{"formula": "Co3RuAl4", "sg": "R-3m", "case": "double counting: fixed, kelvin: 600, wavelength: 633", "xc": "r2SCAN+DMFT at 600 K with a fixed double counting, paramagnetic, from the conductivity under 0.5 eV", "plasma energy ħω_p from σ_1(ω) below 0.5 eV in dynamical mean-field theory [eV]": 4.37}